Calculated properties

| Crystal | Symmetry | System | Theory | Remark | ⁵⁷Fe principal HFCC (least of the three by magnitude) [MHz] | ⁵⁷Fe hyperfine principal value of intermediate magnitude [MHz] | Largest-magnitude principal value of the ⁵⁷Fe hyperfine tensor [MHz] | ⁵⁷Fe Fermi contact hyperfine term due to core spin polarization [MHz] |
|---|---|---|---|---|---|---|---|---|
| β-Ga2O3 | C2/m | Fe on Ga's site next to Li on Ga's site, charge +1, spin 3, on the Ga site with 4 O at a mean 1.84 Å and the Ga site with 6 O at a mean 2.00 Å, about C1 symmetry, nucleus: Fe with 6 O at 1.71 to 2.13 Å, part of the defect and with the most spin | DFT-HSE06 | transition-metal guests' couplings missed their lab check; the orbital term is left out, and may be large | -8.13 | -11.4 | -17.9 | -20.4 |